DFT results

With r2SCAN+rVV10, we obtain for Tl2InUS4 (P2/m) a calculated E_g (with SOC) of 0.00 eV. With r²SCAN, we obtain for CsNa2Gd2(BO3)(PO4)2 (Cmcm) an average Bader charge of Cs of 0.91 e, an average Bader charge of Na of 0.90 e, an average Bader charge of Gd of 2.24 e, an average Bader charge of B of 2.40 e, an average Bader charge of P of 3.87 e and an average Bader charge of O of -1.57 e. With r²SCAN, we obtain for GdPd₂Ge₂ (I4/mmm, tetragonal) a volume of 18.4 Å³/atom. Calculations on Nb₄W₃Mo₄ (C2/m, monoclinic) with r²SCAN yield an average Bader charge of Nb of 0.57 e, an average Bader charge of W of -0.49 e and an average Bader charge of Mo of -0.20 e. With r²SCAN, we obtain for Y₆C₂PTe₃ (C2/m, monoclinic) a bare Drude plasma energy of 2.53 eV, a lowest of the three principal unscreened plasma energies of 1.82 eV, a position of the lowest plasmon resonance of 0.94 eV, a width of the transparent region above the plasmon frequency of 0.51 eV, an α_s (opaque sample) of 67 % and a fraction of daylight transmitted by a 10-nm-thick film of 41 %. Calculations on Cs3La(N3)6 (P-1) with r²SCAN yield an average Bader charge of Cs of 0.90 e, an average Bader charge of La of 2.23 e and an average Bader charge of N of -0.27 e. Calculations on BaRuAuP (P4/nmm, tetragonal) with r²SCAN yield an electric field gradient V_zz at Ba of -16.2 ×10²¹ V/m², a Ba quadrupolar asymmetry parameter η_Q of 0.00, a magnitude of C_Q(Ba) of 92.6 MHz, a highest Ba NQR frequency of 46.3 MHz, an electric field gradient V_zz at Ru of 7.42 ×10²¹ V/m² and a Ru quadrupolar asymmetry parameter η_Q of 0.00. Calculations on AgV₂F₁₁ (I4/mcm, tetragonal) with r²SCAN yield a 4d-projected electron count per Ag site in the occupied bands of 9.9, an occupied Ag 4d band centre relative to the VBM of -0.25 eV, a 3d-projected electron count per V site in the occupied bands of 2.6, an occupied V 3d band centre relative to the VBM of -5.21 eV, a 2p-projected electron count per F site in the occupied bands of 5.4 and an occupied F 2p band centre relative to the VBM of -3.59 eV.